Simulation summary

Compound & Case & Functional & Remark & d$_{min}$(Pd–Pd) [Å] & Longest Pd-Pd bond distance [Å] & d(Pd–O_ads) [Å] \\
\hline
bare Pd(111) & surface Pd atom (bonded to 9 Pd, and to O of the adsorbate; level with the adsorbate-free surface's top heavy atom; one of 3 alike) beside the adsorbed product of the step H2O → OH* + H* (H2O dissociates at a bond to H), coverage 0.95 per nm² & r²SCAN+rVV10 & the product may have lower forms & 2.69 & 2.90 & 2.16 \\